Calculations on rhombohedral Ag4AsH (space group R-3m, no. 166) with MS2 yield a near-Fermi-level density of states (DOS, window half-width ≈ 0.2 eV) of 0.330 states/eV per atom.

Calculations on trigonal AlB3N2P2 (space group P3m1, no. 156) (-2.4% (0001) biaxial strain) with r2SCAN+D3(BJ) yield a length of lattice vector a of 2.541 Å, a lattice constant c of 14.78 Å, a density of 3.002 g/cm³, a mean NN distance of 1.811 Å, a shortest P–neighbor distance in the first coordination shell of 2.016 Å and a distance from phosphorus to the furthest atom in its first coordination sphere of 2.048 Å.

Calculations on Sn2WO5 (space group C2/m) (on the lattice of Pb2WO5) with DFT (PBEsol) yield a mean NN distance of 1.964 Å and an average distance from the Sn site to its first coordination shell of 2.349 Å.

With DFT (PBE), we obtain for orthorhombic Ti-Ta-Nb-Co compound TiTaNbCo9 (space group Amm2, no. 38) (uniaxially strained by -4.5% along [001]) an atomic volume of 11.6 A^3/atom.

With DFT (PBEsol), we obtain for trigonal Ir-Co compound IrCo2 (space group P-3m1, no. 164) (pressure: 5 GPa) (remark: not the ground state) a magnetic moment per atom of 1.08 μB/atom.

With PBEsol+D3, we obtain for orthorhombic ZnSiO3 (space group Imm2, no. 44) a calculated lowest direct bandgap of 2.650 eV.

With AM05, we obtain for monoclinic Cu2InGaO4 (copper indium gallium oxide) (space group C2/m, no. 12) (pressure: 2.5 GPa) an effective mass of electrons of 0.47 m_0.

With r2SCAN+rVV10, we obtain for 1T-TiSe2 (pressure: 3 GPa) a near-Fermi-level density of states (DOS, window half-width ≈ 0.2 eV) of 0.227 states/eV per atom and an average Fermi velocity of 3.806 10⁵ m/s.

With r2SCAN meta-GGA, we obtain for CrB-type ZrSi (-2.25% (010) biaxial strain) a near-Fermi-level density of states (DOS, window half-width ≈ 0.2 eV) of 0.255 states/eV per atom.

With SCAN, we obtain for NiSi (space group Pmmn) a near-Fermi-level density of states (DOS, window half-width ≈ 0.2 eV) of 0.252 states/eV per atom and an average Fermi velocity of 6.086 10⁵ m/s.

With r2SCAN meta-GGA, we obtain for orthorhombic Li3VO4 (lithium vanadium oxide) (space group Pnma, no. 62) a heat of formation of -2.60 eV/atom.

With PBE+D3(BJ), we obtain for hexagonal ZrVS4 (zirconium vanadium sulfide) (space group P-6m2, no. 187) a calculated VBM–CBM gap of 0.00 eV.